DFT results

Within r²SCAN, AlGa2P2As in Imm2 is found to have a min. optical phonon freq. at Γ (imag. as negative) of 103.8 1/cm, an orientation-averaged phonon thermal conductivity at 300 K of 42.97 W/m-K and a Tr(κL)/3 at 300 K with zero isotopic mass variance of 44.02 W/m-K.